First-principles data

Task: estimate the r2SCAN+rVV10 result for layered hexagonal (held flat) AlN with Gd on 33.3% of the cation sites (clamped to the wurtzite phase's (0001) plane at +1% biaxial strain, one quasi-random Al32Gd16N48 cell) (remark: not checked against measurements).
Answer: energy difference from the wurtzite film, E − E_film(wurtzite) 327.1 meV per formula unit

Q: What does r²SCAN give for planar-constrained hexagonal h-Al0.75Sc0.25N with 8.33% of the cations replaced by B (on a wurtzite-phase (0001) template at 0% epitaxial strain, single quasirandom Al32Sc12B4N48 supercell) (remark: not checked against measurements)?
A: The energy difference from the wurtzite film, E − E_film(wurtzite) is 215.8 meV per formula unit.

Task: estimate the r²SCAN result for planar-constrained hexagonal h-AlN with 16.7% of the cations replaced by La (on a wurtzite-phase (0001) template at -2% epitaxial strain, single quasirandom Al40La8N48 supercell) (remark: not checked against measurements).
Answer: energy difference from the wurtzite film, E − E_film(wurtzite) 462.5 meV per formula unit

Task: estimate the r2SCAN+rVV10 result for planar-constrained hexagonal h-AlN with 8.33% of the cations replaced by Sc (on a wurtzite-phase (0001) template at -1% epitaxial strain, single quasirandom Al44Sc4N48 supercell) (remark: not checked against measurements).
Answer: energy difference from the wurtzite film, E − E_film(wurtzite) 460.4 meV per formula unit

Task: estimate the GGA-PBEsol result for planar-constrained hexagonal h-AlN with 8.33% of the cations replaced by Lu (on a wurtzite-phase (0001) template at 0% epitaxial strain, single quasirandom Al44Lu4N48 supercell) (remark: not checked against measurements).
Answer: energy difference from the wurtzite film, E − E_film(wurtzite) 362.0 meV per formula unit

Task: estimate the HSE06 on r2SCAN+rVV10 geometries result for planar-constrained hexagonal h-Al0.75Sc0.25N with 8.33% of the cations replaced by Y (on a wurtzite-phase (0001) template at +2% epitaxial strain, single quasirandom Al32Sc12Y4N48 supercell) (remark: not checked against measurements).
Answer: energy difference from the wurtzite film, E − E_film(wurtzite) 156.8 meV per formula unit

Task: estimate the r²SCAN result for planar-constrained hexagonal h-ZnO with 33.3% of the cations replaced by Mg (on a wurtzite-phase (0001) template at +2% epitaxial strain, single quasirandom Zn32Mg16O48 supercell) (remark: not checked against measurements).
Answer: energy difference from the wurtzite film, E − E_film(wurtzite) 104.7 meV per formula unit

Q: What does r²SCAN give for planar-constrained hexagonal h-GaN with 8.33% of the cations replaced by La (on a wurtzite-phase (0001) template at -2% epitaxial strain, single quasirandom Ga44La4N48 supercell) (remark: not checked against measurements)?
A: The energy difference from the wurtzite film, E − E_film(wurtzite) is 526.5 meV per formula unit.

Q: What does DFT-LDA give for layered hexagonal (held flat) GaN (clamped to the wurtzite phase's (0001) plane at +2% biaxial strain) (remark: not checked against measurements)?
A: The energy difference from the wurtzite film, E − E_film(wurtzite) is 485.2 meV per formula unit.

Q: What does HSE06 on r2SCAN+rVV10 geometries give for layered hexagonal (held flat) GaN with Sc on 41.7% of the cation sites (clamped to the wurtzite phase's (0001) plane at +1% biaxial strain, one quasi-random Ga28Sc20N48 cell) (remark: not checked against measurements)?
A: The energy difference from the wurtzite film, E − E_film(wurtzite) is 214.9 meV per formula unit.

Q: What does DFT-LDA give for planar-constrained hexagonal h-Al0.67Sc0.33N with 8.33% of the cations replaced by La (on a wurtzite-phase (0001) template at +1% epitaxial strain, single quasirandom Al28Sc16La4N48 supercell) (remark: not checked against measurements)?
A: The energy difference from the wurtzite film, E − E_film(wurtzite) is 207.0 meV per formula unit.

Task: estimate the r2SCAN+rVV10 result for planar-constrained hexagonal h-GaN with 33.3% of the cations replaced by La (on a wurtzite-phase (0001) template at +1% epitaxial strain, single quasirandom Ga32La16N48 supercell) (remark: not checked against measurements).
Answer: energy difference from the wurtzite film, E − E_film(wurtzite) 301.4 meV per formula unit

Task: estimate the r²SCAN result for planar-constrained hexagonal h-AlN with 16.7% of the cations replaced by In (on a wurtzite-phase (0001) template at +3% epitaxial strain, single quasirandom Al40In8N48 supercell) (remark: not checked against measurements).
Answer: energy difference from the wurtzite film, E − E_film(wurtzite) 309.0 meV per formula unit

Task: estimate the r²SCAN result for planar-constrained hexagonal h-GaN with 8.33% of the cations replaced by Gd (on a wurtzite-phase (0001) template at -3% epitaxial strain, single quasirandom Ga44Gd4N48 supercell) (remark: not checked against measurements).
Answer: energy difference from the wurtzite film, E − E_film(wurtzite) 567.1 meV per formula unit

Q: What does GGA-PBEsol give for layered hexagonal (held flat) GaN with In on 33.3% of the cation sites (clamped to the wurtzite phase's (0001) plane at +2% biaxial strain, one quasi-random Ga32In16N48 cell) (remark: not checked against measurements)?
A: The energy difference from the wurtzite film, E − E_film(wurtzite) is 409.0 meV per formula unit.

Task: estimate the r²SCAN result for planar-constrained hexagonal h-AlN with 8.33% of the cations replaced by Gd (on a wurtzite-phase (0001) template at -1% epitaxial strain, single quasirandom Al44Gd4N48 supercell) (remark: not checked against measurements).
Answer: energy difference from the wurtzite film, E − E_film(wurtzite) 501.9 meV per formula unit